* bare CoSi2(111), ending in a Si-Co-Si trilayer, surface Co atom (bonded to 7 Si, and to Cl of the adsorbate; 0.5 Å below the adsorbate-free surface's top heavy atom) beside reacted SiH3Cl (split into SiH3 (on Co and Si) and Cl (on Co and Si)), coverage 0.91 per nm²: PBEsol ΔSCF on r2SCAN+rVV10 geometries (remark: its lab check passed, but had no case like this; other products may be lower) ΔE_B(Co 2p3/2) relative to the substrate line -0.29 eV
* diamond-cubic Ge in Fd-3m, C_Ge, at the measured lattice, charge 0, Td symmetry, local vibrational mode: the only one, 3-fold degenerate: DFT-r2SCAN harmonic vibrational frequency 508 cm^-1, harmonic frequency calculated in the 64-atom host supercell with one k-point 519 cm^-1, harmonic vibrational wavenumber after ¹²C → ¹³C isotopic substitution of the defect's C 489 cm^-1
* substitutional N at the O site in a-InGaZnO with In:Ga:Zn = 5:1:3, fourfold O site in the pristine host with Ga at 1.88 Å and In at 2.16, 2.18 and 2.23 Å, E_F = E_C, ½N2 and ½O2 as references: DFT-HSE06 (remark: a learned potential made the glass; not checked against measurements, and a related check on crystals missed; one site in one model) energy required to form the defect in charge state +1 5.52 eV, energy required to form the defect in charge state -1 4.65 eV
* amorphous Al2O3 with 7.2 OH per nm², reaction Mo(CO)6 → Mo(CO)5* + CO at a full inhibitor layer of pyridine (bound by pyridine → pyridine*; 0.9 per nm²), 1.11 nm² cell: r2SCAN+rVV10 (remark: one patch of a glass that a learned potential made; the slab has a lower form) q_Bader of the reacting O atom at the transition state -1.41 e, q_Bader of the reacting Mo atom at the transition state 1.49 e, q_Bader of the reacting C atom at the transition state 1.10 e
* Mo(PF3)4 adsorbed on Si-terminated tetragonal MoSi2(112): RPBE//rev-vdW-DF2 (remark: the same calculation in rev-vdW-DF2 missed its lab check; the surface itself rearranges) formation energy relative to Mo(s), HF(g), PH3(g) and H2(g) -4.85 eV
* short-circuited Cr(001)/PbTiO3(001)/Cr(001) capacitor with a tetragonal P4mm film, monodomain ferroelectric of 17 cation planes with TiO2 terminations, bcc chromium epitaxially strained to it, atomically sharp interfaces: spin-polarized r2SCAN+rVV10 on geometries relaxed without spin (remark: the same calculation in HSE06 missed its lab check; carriers spilled into the film in r2SCAN+rVV10, so barriers and fields reflect a pinned band edge, not the interface) n-type SBH (polarization away from the interface) 0.24 eV, electron barrier Φ_e at the interface with positive bound polarization charge -0.28 eV, p-type Schottky barrier with polarisation pointing away from the interface 1.76 eV, hole injection barrier at the electrode to which the polarization points 2.28 eV
* β-Si3N4 in P63/m, O on N's site next to P on Si's site, charge -1, spin 1/2, on the N site with 3 Si at a mean 1.73 Å, about C1 symmetry, nucleus: Si with 4 N at 1.72 to 1.74 Å, 2.58 Å from the atom with the most spin: DFT-HSE06 (remark: this charge is never the stable one) Voronoi spin population of the atom 0.043 electrons, site-projected net spin of s character (PAW sphere) 0.001 electrons, p-projected spin magnetization within the atom's PAW sphere 0.004 electrons, N_d↑ − N_d↓ in the atom's PAW sphere 0.012 electrons
* NaCl (100) surface in Fm-3m, 16.8 Å slab model cleaved across an interlayer gap of 2.80 Å, relaxed with (1×1) periodicity, each face ending in Na and Cl atoms: DFT-r2SCAN (remark: may be a surface state) ionisation potential (vacuum level minus highest occupied level) 6.97 eV
* monoclinic HfO2 in P21/c, As_i: DFT-HSE06 nearest-neighbour distance d_NN of As (neighbour: O), charge +5 1.74 Å, nearest-neighbour distance d_NN of As (neighbour: O), charge +3 1.72 Å, nearest-neighbour distance d_NN of As (neighbour: O), charge +1 2.06 Å, nearest-neighbour distance d_NN of As (neighbour: O), charge -1 1.91 Å, nearest-neighbour distance d_NN of As (neighbour: Hf), charge -3 2.50 Å
* a-InGaZnO4 (cooling rate 270 K/ps), O atom (bonded to 1 In and 2 Ga at 1.83 to 2.17 Å), pristine, quenched model 7: r2SCAN with semicore states (remark: such values missed their lab check; a learned potential made the glass) ¹⁷O quadrupolar coupling constant C_Q 5.07 MHz
* a-In–Ga–Zn–O with cation ratio In:Ga:Zn = 4:1:1, In atom (with a share of the trapped electrons; neighbours O at 2.15, 2.21, 2.24 and 2.35 Å; nearest metal Ga at 2.71 Å; 4.44 Å from the defect) at an O vacancy holding one H (charge -1; as H on metal; the missing O was bonded to 2 In and 2 Ga; nearest metals Ga at 1.8 Å, Ga at 2.2 Å, In at 2.3 Å, In at 2.3 Å and Ga at 3.4 Å): DFT-r2SCAN (remark: not checked against measurements; a learned potential made the glass; the structure isn't a minimum in HSE06; it may ionize in a larger cell; metals trap two of the electrons, and in HSE06 such forms are almost never as stable as charge +1; without the cell's charged background, about 0.2 eV higher per unit of positive charge; with the core hole its sign may differ) initial-state In 1s binding energy relative to the average for indium in the defect-free film 0.40 eV, change in the atom's initial-state In 1s binding energy on introducing the defect 0.29 eV
* indium zinc oxide (amorphous, 5 In per 1 Zn), In atom (bonded to 6 O at 2.10 to 2.26 Å), pristine, quenched model 1: HSE06 on r2SCAN geometries (remark: such values missed their lab check, which had only other elements; a learned potential made the glass) indium-115 quadrupolar coupling C_Q 67 MHz